DFT results

[BEEF-vdW] Zn4Hg4SeSTe6 [Cm]: mixing energy relative to Zn2Hg2STe3 and Zn2Hg2SeTe3 in the R3m structure = -0.192 meV per atom